{"formula": "TaTe2Br2", "sg": "C2/m", "case": "As substituting for Te (4-fold site), 1 in 16", "xc": "r2SCAN+D3(BJ)", "substitution energy [eV]": -0.04}
{"formula": "CdClI", "case": "F substituting for Cl in a sheet, 1 in 12", "xc": "DFT (LDA)", "substitution energy [eV]": -1.39}
{"formula": "La2RhBi4", "sg": "P-4m2", "case": "Pb substituting for Bi (site 2 of 3), 1 in 16", "xc": "PET-OMat-S (machine-learned potential)", "substitution energy [eV]": 0.25}
{"formula": "Yb3Si5", "sg": "P31m", "case": "Ga substituting for Si (3-fold site), 1 in 15", "xc": "DFT-PBEsol", "substitution energy [eV]": 0.36}
{"formula": "tetragonal BaSr2Sc2O6", "sg": "#139", "case": "substitutional Ca on the Sr site, 1 of 6 replaced", "xc": "PET-OMat-S+D3(BJ) (machine-learned potential)", "substitution energy [eV]": 0.22}
{"formula": "tetragonal Sc4Ge2O", "sg": "#139", "case": "substitutional Bi on the Ge site, 1 of 10 replaced", "xc": "DFT-r2SCAN", "substitution energy [eV]": 0.50}
{"formula": "hexagonal CaCo6As4", "sg": "#187", "case": "substitutional Ir on the Co site (11-fold site), 1 of 18 replaced", "xc": "DFT-HSE06", "remark": "doubtful: it includes the strain energy of another functional's geometry", "substitution energy [eV]": -0.89}
{"formula": "tetragonal Cu2HgSnTe4", "sg": "#121", "case": "substitutional Be on the Cu site, 1 of 8 replaced", "xc": "SevenNet-l3i5 (machine-learned potential)", "substitution energy [eV]": -0.15}